Hf3TiO2 [#12] / HSE06 / ΔE_f: -1.78 eV per atom
Mo3VTe8 [Pmm2] / vdW-DF2 / ΔE_f: -0.15 eV per atom
Cs2HAuBr6 [I4/mmm] / r2SCAN / ΔE_f: -1.15 eV per atom
Ti2MoPt [#123] / LDA / ΔE_f: -0.64 eV per atom